First-principles data

* Hg3Cd4Te6I2(201) slab (space group Cm, no. 8): r2SCAN+rVV10 surface energy σ 0.29 J m-2